Computed values

O_i in a supercell of m-HfO2(010) between TiN(001) electrode slabs with an added 3.7 O per nm², embedded 2.3 Å in the electrode at interface 1, 9.4×10¹³ cm⁻² | LAK (remark: one site in one model; the defect moves or rebonds away from this site; not checked against measurements) | E_f at the electrode's EF (O2 molecule reference): 1.27 eV